{"formula": "NO_ads → N_ads + O_ads on the (10-15) surface of ruthenium", "xc": "r2SCAN+rVV10//rev-vdW-DF2", "remark": "the same calculation in rev-vdW-DF2 missed its lab check", "activation barrier from the adsorbed reactant [eV]": 0.05}
{"formula": "the reaction PFO* → PO* + F* on Mo(110)", "xc": "r2SCAN+rVV10//rev-vdW-DF2", "remark": "the same calculation in rev-vdW-DF2 missed its lab check", "activation barrier from the adsorbed reactant [eV]": 0.73}